Simulation summary

Formula & Symmetry & System & Functional & Remark & Result & experiment \\
\hline
CsRbPt3S4 & Cmcm & - & r2SCAN & - & formation enthalpy -0.88 eV/atom & - \\
AlIn$_{2}$P$_{2}$As & No. 156 & - & r2SCAN & - & atomic volume 24.7 Å³/atom & - \\
1T-HfSe2 & P-3m1 & - & r2SCAN+rVV10 & - & calculated energy band gap 0.81 eV & band gap 1.1 eV \\
HgZnSSe & No. 156 & at 0.5 gigapascals & r2SCAN & - & m$_{e}$* 0.08 m_e & - \\
Sn$_{5}$CdO$_{6}$ & No. 8 & - & PBE+D3(BJ) & - & calculated E$_{g}$ (direct) 1.274 eV & - \\
NiZr$_{2}$As$_{2}$ & No. 194 & - & PBE & - & unit-cell parameter a 3.942 Å; unit-cell edge length c 13.15 Å & - \\
SnAuCu & No. 139 & under biaxial strain of -1.5% in the (110) plane & PBE & - & density of states within about 0.2 eV of the Fermi energy 0.306 states/eV per atom; strain energy per atom 3.757 meV/atom; mean biaxial stress (tension positive) -2.068 GPa & - \\
Ta$_{3}$Si$_{5}$ & No. 123 & - & PET-OMat-S (machine-learned potential) & - & formation enthalpy 0.06 eV/atom & - \\
RbVCrO6 & Imma & at 4 GPa & r2SCAN+rVV10 & - & atomic volume 12.5 Å³/atom & - \\
tungsten digermanide & No. 139 & - & LDA & - & formation enthalpy -0.04 eV/atom & - \\
SnSi$_{3}$C$_{2}$Ge$_{2}$ & No. 35 & - & PBE & - & formation enthalpy 0.38 eV/atom & - \\
MnMg$_{3}$O$_{4}$ & No. 12 & [001] axis strained uniaxially by +1.5% & PBEsol & - & atomic volume 9.8 Å³/atom & - \\
ordered WSe$_{1.25}$Te$_{0.75}$ & No. 156 & - & HSE06 & - & calculated energy band gap 1.05 eV & - \\
Mn$_{6}$SiSnC$_{2}$ & No. 123 & - & PBEsol & - & unit-cell parameter a 5.362 Å; unit-cell edge length c 3.770 Å; ρ 7.665 g/cm3; mean nearest-neighbor separation 2.042 Å; shortest Si–neighbor distance in the first coordination shell 2.611 Å; first-shell Si bond distance (max.) 2.681 Å & - \\
pyrite-type SnO2 & Pa-3 & - & PBEsol & doubtful & calculated energy band gap 0.81 eV & SnO2 (P42/mnm): band gap 3.64 eV \\
Zn2PCl & P3m1 & -3.6% biaxial strain in the (0001) plane & MACE-MPA-0+D3(BJ) (machine-learned potential) & - & atomic volume 21.1 Å³/atom & - \\
calcite calcium carbonate & - & at 2 gigapascals & PBEsol & - & volume strain ε$_{V}$ -2.429 % & - \\
Ni$_{2}$Co$_{2}$WSi$_{7}$ & No. 160 & - & PBEsol & - & calculated energy band gap 0.00 eV & - \\
LiAlTaP3 & Ama2 & +3% shear strain between [001] and [010] & r2SCAN & - & density of states within about 0.4 eV of the Fermi energy 0.259 states/eV per atom & - \\
In2Ga2Se3Te & P3m1 & -2.4% biaxial strain in the (0001) plane & r2SCAN+D3(BJ) & - & atomic volume 27.6 Å³/atom & - \\
β-Si3N4 & P63/m & started as P63 & PBEsol & doubtful: it includes the strain energy of another functional's geometry & total-energy difference E − E_P63/m -0.01 meV/atom & - \\
GaIn$_{5}$N$_{6}$ & No. 8 & - & PET-MAD-S 1.6 (machine-learned potential) & - & formation enthalpy -0.19 eV/atom & - \\
Pt$_{3}$CoSiGe$_{3}$ & No. 6 & - & MACE-MPA-0 (machine-learned potential) & - & atomic volume 15.5 Å³/atom & - \\
ZnMgHg$_{2}$S$_{4}$ & No. 156 & P3m1 ordered phase, 10% dissimilar pairs & PBEsol & - & energy per atom referenced to the P3m1-ordered phase with 40% unlike pairs -1.249 meV/atom & - \\
PZT 50/50 & No. 25 & under biaxial strain of +2.4% in the (010) plane, other dimensions fixed & HSE06 & - & calculated E$_{g}$ (direct) 3.757 eV & - \\
Na2Sb4O11 & R-3c & +1% biaxial strain in the (10-10) plane & r2SCAN & - & atomic volume 11.9 Å³/atom & - \\
MgSn2GeO4 & Cm & at 2 GPa & rev-vdW-DF2 & doubtful & directional harmonic mean hole mass ⟨1/m$_{h}$*⟩⁻¹ 2.242 m_e & - \\
Ta$_{2}$TiMgO$_{8}$ & No. 3 & - & MACE-MPA-0 (machine-learned potential) & - & K$_{0}$ 156 GPa & - \\
Sn$_{2}$LaKO$_{6}$ & No. 123 & - & PBEsol & - & formation enthalpy -2.22 eV/atom & - \\
AlGa$_{2}$As$_{3}$ & No. 9 & - & PET-OMAD-S (machine-learned potential) & - & formation enthalpy -0.35 eV/atom & - \\
2H-SiC & P63mc & - & PBE0 & - & calculated E$_{g}$ (direct) 5.785 eV & SiC (cubic, F-43m): smallest direct gap 6.0 eV (300 K) \\
LaRu4P12 & Im-3 & -1.6% biaxial strain in the (111) plane & r2SCAN & - & atomic volume 15.2 Å³/atom & - \\